DFT results

- amorphous In-Ga-Zn oxide (In:Ga:Zn = 1:3:6), O atom (bonded to 1 Ga and 3 Zn; 3.77 Å from the defect) at interstitial H (charge +1; as a hydroxyl; nearest metals Ga at 2.4 Å, Ga at 2.5 Å, Zn at 2.8 Å, In at 3.4 Å and Zn at 3.5 Å): LAK on r2SCAN geometries (remark: such values missed their lab check; a learned potential made the glass) quadrupole coupling C_Q of ¹⁷O 2.46 MHz